Sc2TcBe(1 0 0) surface [Fm-3m] by r2SCAN → surface energy per unit area 1.36 J m⁻²
SiO2 [I-42d], (100) surface, another cut by r2SCAN (remark: may be polar) → surface energy per unit area 3.25 J m⁻² [measured: SiO2 (phase not stated): mean surface energy = 0.3 J/m²]
Sc2TaB6(10-10) surface [P6/mmm] by r2SCAN → surface energy per unit area 3.21 J m⁻²
Mg2CdTe3(0 1 0) surface [Imm2] by r2SCAN+rVV10 → surface energy per unit area 0.42 J m⁻²
Zn2GeSiSb4 [I-4], (001) surface by r2SCAN (remark: may be polar) → surface energy per unit area 0.67 J m⁻²
Cu3Sn2Si3P6(1 1 0) surface [I-43m] by PBEsol → surface energy per unit area 0.96 J m⁻²
MnTiGeO5(1 1 0) surface [Pnnm] by r2SCAN+U → surface energy per unit area 0.70 J m⁻²
TiPdPb(3 3 1) surface [F-43m] by r2SCAN (remark: may be polar) → surface energy per unit area 1.36 J m⁻²